Formula & Symmetry & System & Method & Remark & Specific surface energy [J m⁻²] \\
\hline
SrCaPtAl(11$\bar{2}$0) surface & #160 & 12.9 Å slab & TM & doubtful: it includes the strain energy of another functional's geometry & 0.87 \\
TiTaW2 & F-43m & (110) surface, 4.5 Å film & AM05 & doubtful: it includes the strain energy of another functional's geometry & 2.96 \\
CdAs$_{2}$(001) surface & #92 & 5.1 Å slab & r²SCAN & - & 0.35 \\
Cu$_{4}$Si(110) surface & #87 & 4.0 Å slab & r²SCAN & - & 1.84 \\
TiIrZnGa(110) surface & #216 & 6.5 Å slab & PBEsol & - & 1.66 \\
Y$_{3}$Cu(110) surface & #123 & 9.8 Å slab & r²SCAN & - & 0.99 \\
Pt$_{2}$Sn(100) surface & #139 & 9.8 Å slab & r2SCAN+SOC & doubtful: it includes the strain energy of another functional's geometry & 1.42 \\
CsAlSe$_{2}$(001) surface & #15 & 22.2 Å slab & HSE06 & - & 0.41 \\
Ti$_{2}$InN(11$\bar{2}$0) surface & #166 & 9.2 Å slab & r²SCAN & - & 1.75 \\
CaIrIn4 & Pmma & (001) surface, 22.3 Å film & r²SCAN & - & 0.94 \\
Ta$_{4}$Rh(110) surface & #87 & 10.1 Å slab & HSE06 & doubtful: it includes the strain energy of another functional's geometry & 3.61 \\
MgTiTa(110) surface & #129 & 9.2 Å slab & EAM (force field) & - & 1.17 \\
KVCl$_{6}$(110) surface & #216 & 10.2 Å slab & LDA & doubtful: it includes the strain energy of another functional's geometry & 0.10 \\
RhAg$_{2}$F$_{8}$(001) surface & #12 & 8.7 Å slab & PBEsol & - & 0.12 \\
half-Heusler CaAuBi(110) surface & - & 19.4 Å slab & HSE12s & doubtful: it includes the strain energy of another functional's geometry & 0.67 \\
BiGaTeO$_{6}$(11$\bar{2}$0) surface & #149 & 5.2 Å slab & HSEsol+SOC & doubtful: it includes the strain energy of another functional's geometry & 1.07 \\